Calculated properties

We ran DFT-HSE06 on Li2CuBiS4 in I-42m (remark: doubtful: the cell and its end members may not have kept one structure) and found that its energy of mixing from Cu3BiS4 and Li3BiS4 in the I-42m structure is 6.763 meV/atom.